Simulation summary

Formula  Symmetry  Theory  Result
C₁₂H₃₄Gd₂N₂O₂₆P₄  P1̄  r²SCAN+rVV10  O 2p electron count per atom (filled states) 4.9; normalized first moment of the occupied O 2p projected density of states about the VBM -3.07 eV
RbLiTlF₅  C2/c  DFT (r2SCAN)  Rb 4p electron count per atom (filled states) 6.0; normalized first moment of the occupied Rb 4p projected density of states about the VBM -6.59 eV; Tl 6s electron count per atom (filled states) 0.6; normalized first moment of the occupied Tl 6s projected density of states about the VBM -4.43 eV; Tl 6p electron count per atom (filled states) 0.5; normalized first moment of the occupied Tl 6p projected density of states about the VBM -2.18 eV